Task: estimate the HSE06 result for strontium magnesium oxide (SrMg3O4) in I-42m, no. 121.
Answer: calculated E_gap 4.59 eV

Q: What does HSE06 give for silver lutetium selenide (AgLuSe2) in P2_12_12_1, no. 19?
A: The calculated E_gap is 2.08 eV.